Ho2O2Se [I4/mmm], (102) surface by r2SCAN → surface energy 0.99 J/m²
Mg₃In [P6₃/mmc], (202̄1) surface plane by LDA → work function 3.92 eV
CdIn₂SnAs₄ [I4̄2m], (211) surface plane by r2SCAN → surface energy 0.64 J/m²
Ag₂GeS₃ [Cmc2₁] by r2SCAN+rVV10 → shear modulus 13 GPa, Young's modulus 36 GPa
Sr2CeMnO6 [P21/c] by r2SCAN+U → volume 13.4 Å³ per atom
defect chalcopyrite magnesium gallium selenide, (103) surface plane by r2SCAN+rVV10 → surface energy 0.67 J/m²
ordered SrSe₀.₂₅S₀.₇₅ [C2/m] by r2SCAN → magnetic moment 0.00 μB per atom
YMgAu [P6̄2m] by the RPA on the bulk modulus (on r2SCAN's orbitals) → bulk modulus by the RPA 81.4 GPa
Na3ZrF7 [Cm], no spin by r2SCAN → volume 13.7 Å³ per atom
HfPdAl [Amm2], (010) surface plane by r2SCAN → work function 4.33 eV
TiPd₆Cu [P4/mmm] by r2SCAN → density 10.75 g/cm³, energy above competing phases 19 meV/atom, cohesive energy 4.53 eV/atom, states at Fermi level 0.77 per eV per atom
BaNi3V2O8(OH)2 [R-3m] by r2SCAN+U → magnetic moment 0.00 μB per atom